Calculated properties

At the PBEsol+D3(BJ) level, SrCuInSe3 (space group P21/m) (remark: doubtful: the gap is so narrow that the bands may be crossed or inverted) shows a calculated minimum direct band gap of 0.093 eV.
At the HSE06 level, a neutral Te vacancy (8-fold site) in CsMnTe$_{2}$ (space group P$\bar{1}$) (32-atom supercell) (remark: doubtful: the moment doesn't fit the electron count, so bands are partly filled on this k-mesh) shows a calculated widest gap in the density of states around E$_{F}$ of 0.564 eV, a calculated highest occupied to lowest unoccupied eigenvalue gap of 0.000 eV, a M$_{tot}$ per cell of 1 Bohr magnetons and a largest local magnetic moment (spin contribution) of 4.379 Bohr magnetons.
According to SCAN+rVV10, Sr$_{2}$NiF$_{6}$ (space group P$\bar{3}$m1) has a largest local magnetic moment (spin contribution) of 1.745 Bohr magnetons.
According to r2SCAN, Pb-site Cu in LiPbBr$_{3}$ (space group P2$_{1}$/m) (1 out of 6) has a M$_{tot}$ per cell of 1 Bohr magnetons and a largest local magnetic moment (spin contribution) of 0.513 Bohr magnetons.
At the TASK level, KLi$_{2}$Sb (space group Pmmn) shows a calculated band-gap energy of 2.9 eV.
At the PBEsol level, a Sc$_{2}$Ti$_{2}$Ge$_{2}$N(100) slab (space group I4/mmm) (8.0 Å thick film) shows an average DOS within approximately ±0.2 eV of the Fermi level of 0.946 states/eV per atom.
At the r2SCAN level, YInAl$_{2}$ (space group P4/mmm) shows an average DOS within approximately ±0.4 eV of the Fermi level of 0.337 states/eV per atom.
According to r2SCAN, ZrNbRu$_{2}$ (space group Fm$\bar{3}$m) has an average DOS within approximately ±0.2 eV of the Fermi level of 0.848 states/eV per atom and a mean carrier speed at the Fermi energy of 3.691 10⁵ m/s.